## intermetallic Zr5AgPb3 in P6_3/mcm
r2SCAN results
mean atoms-in-molecules (AIM) basin volume for Zr: 17.6 Å³
mean atoms-in-molecules (AIM) basin volume for Ag: 22.5 Å³
mean atoms-in-molecules (AIM) basin volume for Pb: 30.5 Å³

## intermetallic Mg2Ir in I4/mmm
r2SCAN results
mean atoms-in-molecules (AIM) basin volume for Mg: 6.1 Å³
mean atoms-in-molecules (AIM) basin volume for Ir: 37.4 Å³

## YHfSi (yttrium hafnium silicide) in P4/nmm
r2SCAN results
mean atoms-in-molecules (AIM) basin volume for Y: 17.4 Å³
mean atoms-in-molecules (AIM) basin volume for Hf: 18.6 Å³
mean atoms-in-molecules (AIM) basin volume for Si: 31.4 Å³

## Sr2Zn3AlGe4 (strontium zinc aluminum germanide) in P-4m2
r2SCAN results
mean atoms-in-molecules (AIM) basin volume for Sr: 19.1 Å³
mean atoms-in-molecules (AIM) basin volume for Zn: 16.8 Å³
mean atoms-in-molecules (AIM) basin volume for Al: 11.4 Å³
mean atoms-in-molecules (AIM) basin volume for Ge: 26.5 Å³

## Sr4MgRe2O12 (strontium magnesium rhenium oxide) in R-3m
r2SCAN results
mean atoms-in-molecules (AIM) basin volume for Sr: 15.8 Å³
mean atoms-in-molecules (AIM) basin volume for Mg: 4.3 Å³
mean atoms-in-molecules (AIM) basin volume for Re: 8.4 Å³
mean atoms-in-molecules (AIM) basin volume for O: 12.7 Å³

## intermetallic Rh5Ir2Pt in I4/mmm
r2SCAN results
mean atoms-in-molecules (AIM) basin volume for Rh: 13.4 Å³
mean atoms-in-molecules (AIM) basin volume for Ir: 14.7 Å³
mean atoms-in-molecules (AIM) basin volume for Pt: 16.0 Å³

## BaLaReN4 (barium lanthanum rhenium nitride) in P2_1/m
r2SCAN results
mean atoms-in-molecules (AIM) basin volume for Ba: 26.8 Å³
mean atoms-in-molecules (AIM) basin volume for La: 19.8 Å³
mean atoms-in-molecules (AIM) basin volume for Re: 12.3 Å³
mean atoms-in-molecules (AIM) basin volume for N: 18.3 Å³

## BaZrSb2 (barium zirconium antimonide) in R-3m
r2SCAN+rVV10 results
mean atoms-in-molecules (AIM) basin volume for Ba: 28.7 Å³
mean atoms-in-molecules (AIM) basin volume for Zr: 16.9 Å³
mean atoms-in-molecules (AIM) basin volume for Sb: 41.5 Å³

## CuPuF6 in P-1
r2SCAN+U results
mean atoms-in-molecules (AIM) basin volume for Cu: 8.8 Å³
mean atoms-in-molecules (AIM) basin volume for Pu: 16.5 Å³
mean atoms-in-molecules (AIM) basin volume for F: 15.5 Å³

## Ti2Mn4Ge3C3 in C2/c
r2SCAN results
mean atoms-in-molecules (AIM) basin volume for Ti: 8.9 Å³
mean atoms-in-molecules (AIM) basin volume for Mn: 9.9 Å³
mean atoms-in-molecules (AIM) basin volume for Ge: 18.7 Å³
mean atoms-in-molecules (AIM) basin volume for C: 11.1 Å³

## intermetallic Sr2Cu2In3 in C2/m
r2SCAN results
mean atoms-in-molecules (AIM) basin volume for Sr: 21.3 Å³
mean atoms-in-molecules (AIM) basin volume for Cu: 21.3 Å³
mean atoms-in-molecules (AIM) basin volume for In: 29.5 Å³

## LiAcMgSe3 in P21/m
r2SCAN results
mean atoms-in-molecules (AIM) basin volume for Li: 3.4 Å³
mean atoms-in-molecules (AIM) basin volume for Mg: 6.4 Å³
mean atoms-in-molecules (AIM) basin volume for Ac: 25.7 Å³
mean atoms-in-molecules (AIM) basin volume for Se: 37.2 Å³

## PbMg(BO3)2 in R-3
r2SCAN results
mean atoms-in-molecules (AIM) basin volume for Pb: 13.3 Å³
mean atoms-in-molecules (AIM) basin volume for Mg: 4.7 Å³
mean atoms-in-molecules (AIM) basin volume for B: 1.5 Å³
mean atoms-in-molecules (AIM) basin volume for O: 13.4 Å³

## CeNiSnH in Pnma
r2SCAN results
mean atoms-in-molecules (AIM) basin volume for Ce: 20.4 Å³
mean atoms-in-molecules (AIM) basin volume for Ni: 16.5 Å³
mean atoms-in-molecules (AIM) basin volume for Sn: 24.7 Å³
mean atoms-in-molecules (AIM) basin volume for H: 5.8 Å³

## Hf2TiN (hafnium titanium nitride) in Immm
r2SCAN results
mean atoms-in-molecules (AIM) basin volume for Hf: 19.3 Å³
mean atoms-in-molecules (AIM) basin volume for Ti: 14.3 Å³
mean atoms-in-molecules (AIM) basin volume for N: 12.0 Å³

## intermetallic HfPd5Al in P4/mmm
r2SCAN results
mean atoms-in-molecules (AIM) basin volume for Hf: 12.5 Å³
mean atoms-in-molecules (AIM) basin volume for Pd: 18.6 Å³
mean atoms-in-molecules (AIM) basin volume for Al: 5.7 Å³